Ag₂SrLi₂Sb₂ in R3̄m, No. 166 | r²SCAN | N_4d(EF) of Sr in states/(eV·Sr atom) 0.13 | N_4d(EF) of Ag in states/(eV·Ag atom) 0.014 | N_5s(EF) of Sb in states/(eV·Sb atom) 0.003 | N_5p(EF) of Sb in states/(eV·Sb atom) 0.089
PaY₃Cs₄S₈ in R3̄m, No. 166 | r²SCAN+rVV10 | N_4d(EF) of Y in states/(eV·Y atom) 0.74 | N_6d(EF) of Pa in states/(eV·Pa atom) 0.79 | N_5f(EF) of Pa in states/(eV·Pa atom) 2.64 | N_3p(EF) of S in states/(eV·S atom) 0.047
Au₈Ag₂Ni in C2/m, No. 12 | r²SCAN | N_3d(EF) of Ni in states/(eV·Ni atom) 1.42 | N_4d(EF) of Ag in states/(eV·Ag atom) 0.045 | N_5d(EF) of Au in states/(eV·Au atom) 0.087
Y₂C₂F in C2/c, No. 15 | r²SCAN | N_4d(EF) of Y in states/(eV·Y atom) 0.32 | N_2p(EF) of C in states/(eV·C atom) 0.21 | N_2p(EF) of F in states/(eV·F atom) 0.027
NbV2Au2 in I4/mmm | r²SCAN | N_4d(EF) of Nb in states/(eV·Nb atom) 0.71 | N_3d(EF) of V in states/(eV·V atom) 0.72 | N_5d(EF) of Au in states/(eV·Au atom) 0.085
Cu3Ag3Zn2 in Pm | r²SCAN | N_3d(EF) of Cu in states/(eV·Cu atom) 0.078 | N_4d(EF) of Ag in states/(eV·Ag atom) 0.041 | N_3d(EF) of Zn in states/(eV·Zn atom) 0.005
GaAuCa in Imm2, No. 44 | r²SCAN | N_3d(EF) of Ca in states/(eV·Ca atom) 0.37 | N_5d(EF) of Au in states/(eV·Au atom) 0.087 | N_4s(EF) of Ga in states/(eV·Ga atom) 0.045 | N_4p(EF) of Ga in states/(eV·Ga atom) 0.74
CrW₂Nb in F4̄3m, No. 216 | r²SCAN | N_4d(EF) of Nb in states/(eV·Nb atom) 0.25 | N_5d(EF) of W in states/(eV·W atom) 0.34 | N_3d(EF) of Cr in states/(eV·Cr atom) 0.83
Al₂Y₃Ge₄ in C2/m, No. 12 | r²SCAN | N_4d(EF) of Y in states/(eV·Y atom) 0.67 | N_3p(EF) of Al in states/(eV·Al atom) 0.15 | N_4s(EF) of Ge in states/(eV·Ge atom) 0.015 | N_4p(EF) of Ge in states/(eV·Ge atom) 0.17
ScYSbTe in R3m, No. 160 | r²SCAN+rVV10 | N_4d(EF) of Y in states/(eV·Y atom) 1.02 | N_3d(EF) of Sc in states/(eV·Sc atom) 0.67 | N_5s(EF) of Sb in states/(eV·Sb atom) 0.004 | N_5p(EF) of Sb in states/(eV·Sb atom) 0.055 | N_5s(EF) of Te in states/(eV·Te atom) 0.004 | N_5p(EF) of Te in states/(eV·Te atom) 0.052
Pt₅VGe in P4/mmm, No. 123 | r²SCAN | N_3d(EF) of V in states/(eV·V atom) 0.66 | N_5d(EF) of Pt in states/(eV·Pt atom) 0.20 | N_4s(EF) of Ge in states/(eV·Ge atom) 0.013 | N_4p(EF) of Ge in states/(eV·Ge atom) 0.084
ScZrPd6 in P4/mmm | r²SCAN | N_3d(EF) of Sc in states/(eV·Sc atom) 0.25 | N_4d(EF) of Zr in states/(eV·Zr atom) 0.36 | N_4d(EF) of Pd in states/(eV·Pd atom) 0.058
SrAgAu in Pnma | r²SCAN | N_4d(EF) of Sr in states/(eV·Sr atom) 0.35 | N_4d(EF) of Ag in states/(eV·Ag atom) 0.025 | N_5d(EF) of Au in states/(eV·Au atom) 0.037
ScBa₂TeO₆ in Fm3̄m, No. 225 | r²SCAN | N_5d(EF) of Ba in states/(eV·Ba atom) 0.001 | N_3d(EF) of Sc in states/(eV·Sc atom) 0.28 | N_5s(EF) of Te in states/(eV·Te atom) 0.82 | N_5p(EF) of Te in states/(eV·Te atom) 0.012 | N_2p(EF) of O in states/(eV·O atom) 0.25
Zr2Ni2Pd2InAl in P-4m2 | r²SCAN | N_4d(EF) of Zr in states/(eV·Zr atom) 0.95 | N_3d(EF) of Ni in states/(eV·Ni atom) 0.82 | N_4d(EF) of Pd in states/(eV·Pd atom) 0.33 | N_5s(EF) of In in states/(eV·In atom) 0.023 | N_5p(EF) of In in states/(eV·In atom) 0.40 | N_3p(EF) of Al in states/(eV·Al atom) 0.46
AuGeS in Pmn2₁, No. 31 | r²SCAN | N_5d(EF) of Au in states/(eV·Au atom) 0.24 | N_4s(EF) of Ge in states/(eV·Ge atom) 0.17 | N_4p(EF) of Ge in states/(eV·Ge atom) 0.26 | N_3p(EF) of S in states/(eV·S atom) 0.36